Computed values

Cs3Sc7Zr3S15 (Cm) by r²SCAN -> magnetic moment 0.0 μB/atom
Mg4Cd3Se2S5(0 0 1) (I-4m2, #119) by r²SCAN -> ionization potential 5.7 eV
SnGeTe2 (Pm, #6) by r2SCAN+rVV10 -> bulk modulus 35 GPa
scandium molybdenum oxide (ScMoO3) (Pnma, #62) by r²SCAN -> largest atomic moment 1.45 μB, magnetisation 0.00 T, lead of parallel spins over the best other order -139 meV per magnetic atom
rhenium osmium aluminum silicide (Re7OsAl8Si8) (I4mm, #107) by r²SCAN -> magnetic moment 0.0 μB/atom
C49 ZrSi2(0 2 1), slab: large by RPBE -> adsorption energy of H by RPBE -0.45 eV
TiNb15Co16Ge12Si4 (R3m, #160) by r²SCAN -> formation energy -0.5 eV/atom
CuMgBe2AlO5 (R3m) by r²SCAN -> density 4.06 g/cm³, energy above competing phases 110 meV/atom, cohesive energy 5.69 eV/atom
Ta2MoN3 (P-62m) by r²SCAN -> density 13.10 g/cm³, energy above competing phases 66 meV/atom, cohesive energy 7.01 eV/atom, states at Fermi level 0.47 per eV per atom
CsLiLa2Th5Sb8 (P3m1, #156) by r2SCAN+rVV10 -> mean surface energy of the equilibrium shape 0.49 J/m², share of the equilibrium shape on its main form of face 66 %, flatness of the equilibrium shape 3.77, elongation of the equilibrium shape 1, sphericity of the equilibrium shape 0.67, formation energy of a 5 nm particle -0.929 eV per atom
intermetallic La3RuPt2In3(2 3 0) (Pnma, #62) by r²SCAN (remark: on (230), C next to La, H to La and Ru) -> energy of CH4's fragments side by side in r2SCAN 0.22 eV
Sn2TeS(1 0 -1) (P21/m, #11) by r2SCAN+rVV10 (remark: perhaps lowered by a distortion) -> surface energy 0.3 J/m2
NaLiSrGeO4(1 0 0) (I-4, #82) by r²SCAN (remark: on (100), nearest to Na and O) -> barrier to splitting gaseous H2 in r2SCAN 0.17 eV, barrier to splitting adsorbed H2 in r2SCAN 0.28 eV, transition-state energy for splitting H2 in r2SCAN 0.17 eV, energy of H2's fragments side by side in r2SCAN 0.11 eV
Pr4PdO7 (C2/m), (20-1) surface by r2SCAN+rVV10 (remark: the crystal distorts in a learned potential; 4f levels left out) -> semilocal electron affinity 3.92 eV, semilocal ionisation energy 4.72 eV
manganese iron boride (Mn4FeB5) (Pnma, #62) by r²SCAN -> density 6.62 g/cm³, energy above competing phases 3 meV/atom, cohesive energy 5.29 eV/atom, states at Fermi level 0.28 per eV per atom
Al16AsP15 (P2/m, #10) by r²SCAN -> shear modulus 48 GPa, Young's modulus 123 GPa
silver gold scandium oxide (Ag2Au3Sc5O10) (C2/m, #12) by HSE06 -> calculated least direct gap 3.36 eV, calculated band gap with spin-orbit coupling 2.97 eV
GdBi15Te15Se16S (P1, #1) by r2SCAN+rVV10 -> calculated band gap 0.1 eV
zinc gold aluminum selenide (Zn2AuAlSe4) (R-3m, #166) by r²SCAN -> volume 23 Å³/atom
indium gallium sulfide (InGa2S4) (P1, #1) by HSE06 -> calculated band gap 3.0 eV
cerium thorium iron silicide (CeTh3Fe4Si4) (P4mm, #99) by r²SCAN -> bulk modulus 71 GPa
La3NdSi4O5N6 (P213) by PBEsol (remark: 4f moments left out) -> magnetic moment 0.0 μB/atom
YbHf6O10N2 (P1, #1) by r²SCAN -> volume 12 Å³/atom
InSe (C2/m) by HSE06 -> calculated band gap 1.8 eV [experiment: InSe (phase not stated): band gap 1.2 eV (approximate)]
intermetallic MnPtAu (Imm2, #44) by r²SCAN -> magnetic moment 0.0 μB/atom
hafnium tantalum carbide (Hf5TaC4) (C2/m, #12) by r²SCAN -> density 12.90 g/cm³, energy above competing phases 102 meV/atom, cohesive energy 7.84 eV/atom, states at Fermi level 0.50 per eV per atom
CaCoPt4AuSn (P4/mmm), (112) surface by RPBE (remark: on (112), O next to Au and Ca, H to Pt) -> energy of H2O's fragments side by side in RPBE -0.12 eV
calcium yttrium germanide (CaYGe3) (Pmmn, #59), (0 0 1) slab by r²SCAN -> work function 2.2 eV
iron titanium nitride (FeTiN2) (I41/amd, #141) by r²SCAN -> bulk modulus 254 GPa
HfCoSn (F-43m) by r²SCAN -> largest atomic moment 1.02 μB, magnetisation 0.00 T, size of the spin polarisation at Fermi level 0.00 %, lead of parallel spins over the best other order -16 meV per magnetic atom
Zr5Pt2In4 (Cmmm) by r²SCAN -> bulk modulus 107 GPa
actinium tantalum oxide (AcTaO4) (C2/c, #15) by r²SCAN -> formation energy -3.5 eV/atom